MgMnO2 (P21/m) (+0.75% shear strain between [100] and [010]) was studied in DFT-PBEsol (remark: doubtful), where its electron effective mass equals 1.81 m_e.